Calculated properties

| crystal | symmetry | functional | mean Bader effective charge QB of Pb [e] | mean Bader effective charge QB of Hg [e] | mean Bader effective charge QB of O [e] | mean Bader effective charge QB of I [e] | mean Bader effective charge QB of Br [e] |
|---|---|---|---|---|---|---|---|
| Pb₂HgO₂IBr | Cm | r²SCAN+rVV10 | 1.30 | 0.86 | -1.13 | -0.55 | -0.65 |